PBEsol predicts that the (001) surface of GdCrO3 in Pnma (10.5 Å film) (remark: not the ground state) has a max. atomic spin moment ms of 6.883 μ_B.